First-principles data

PET-OMat-S (machine-learned potential) gives ZrHfCN in I-4m2, tetragonal (remark: without LO-TO splitting) a top zone-centre optical mode of 570 cm^-1. PET-OMat-S (machine-learned potential) gives Mn3LaGe2 in P63/mmc, hexagonal (remark: without LO-TO splitting) a top zone-centre optical mode of 256 cm^-1. PET-OMat-S (machine-learned potential) gives Al3Fe4Si in P4/mmm, tetragonal (remark: without LO-TO splitting) a top zone-centre optical mode of 364 cm^-1. DFT-PBEsol predicts that NiCo2TaSi5 in P3m1, trigonal (remark: without LO-TO splitting) has a top zone-centre optical mode of 392 cm^-1. DFT (LDA) gives Al8Ti in I4/mmm, tetragonal (remark: without LO-TO splitting) a top zone-centre optical mode of 305 cm^-1. PET-OMAD-S (machine-learned potential) gives La2ScAg in P4mm (remark: without LO-TO splitting) a top zone-centre optical mode of 159 cm^-1. DFT-PBEsol gives Ti3Zr3Ge2Si in P-62m, hexagonal (remark: without LO-TO splitting) a top zone-centre optical mode of 437 cm^-1. MACE-MPA-0 (machine-learned potential) gives ZnIrTaMg in F-43m, cubic (remark: without LO-TO splitting) a top zone-centre optical mode of 295 cm^-1. DFT-PBEsol gives YB2C in Pbam, orthorhombic (remark: without LO-TO splitting) a top zone-centre optical mode of 1093 cm^-1. DFT-PBEsol gives Al2PAs in Pca21, orthorhombic (remark: without LO-TO splitting) a top zone-centre optical mode of 412 cm^-1. DFT-PBEsol gives InAuPd2Sc4 in R-3m, rhombohedral (remark: without LO-TO splitting) a top zone-centre optical mode of 227 cm^-1. PET-MAD-S 1.6 (machine-learned potential) predicts that PbLiRbCl6 in P312, trigonal (remark: without LO-TO splitting) has a top zone-centre optical mode of 287 cm^-1. DFT-PBEsol predicts that Al2Cu5Si in I4/mmm, tetragonal (remark: without LO-TO splitting) has a top zone-centre optical mode of 381 cm^-1. DFT-PBEsol predicts that Al3Pt2La2Mg in Cm, monoclinic (remark: without LO-TO splitting) has a top zone-centre optical mode of 317 cm^-1. PET-OMat-S (machine-learned potential) predicts that W6Ta5Hf in Immm, orthorhombic (remark: without LO-TO splitting) has a top zone-centre optical mode of 183 cm^-1. EAM (force field) gives Pd2Pt3 in I4/mmm, tetragonal (remark: without LO-TO splitting) a top zone-centre optical mode of 186 cm^-1.